Simulation summary

Formula & Space group & Case & Functional & Result \\
\hline
Si$_{5}$C$_{3}$SnGe & Cm & - & DFT-r2SCAN & v$_{t}$ (polycrystal) 4.365 km s⁻¹; Θ$_{D}$ (elastic) 594.2 K \\
Ba$_{2}$CuO$_{3}$ & Immm & uniaxial strain ∥ [001]: -1% & DFT-r2SCAN & cell volume per atom 17 Å³ per atom \\